{"compound": "Hf3Se4", "space_group": "#2", "method": "PET-MAD-S 1.6 (machine-learned potential)", "V/N [Å3/atom]": 21.9}